Calculated properties

Crystal  Symmetry  Theory  Donor level depth EC − ED (hydrogenic model) [meV]  Effective donor Bohr radius aD [Å]  Effective static dielectric constant seen by a point charge
InSbS3  Pnma, #62  r2SCAN+rVV10  18.9  14.7  25.4